[PBEsol on HSE06 geometries] diamond-cubic germanium (Fd-3m), Sb_Ge-Vac_Ge associate, at the measured lattice, charge -2, spin 1/2, about Cs symmetry, nucleus: Sb with 3 Ge at 2.64 to 2.65 Å, part of the defect, 3.37 Å from the atom with the most spin (remark: probably depends on the cell's size): ¹²¹Sb nuclear quadrupole coupling constant = 140 MHz, ∫(ρ↑ − ρ↓) dV over the atom's Voronoi cell = 0.008 electrons
[r²SCAN on HSE06 geometries] rutile SnO2 (P42/mnm), Sb on Sn's site next to Zn on Sn's site, charge +1, spin 1, about C1 symmetry, nucleus: Sb with 6 O at 1.94 to 2.03 Å, part of the defect, 4.97 Å from the atom with the most spin: ¹²¹Sb nuclear quadrupole coupling constant = -81.5 MHz, ∫(ρ↑ − ρ↓) dV over the atom's Voronoi cell = -0.001 electrons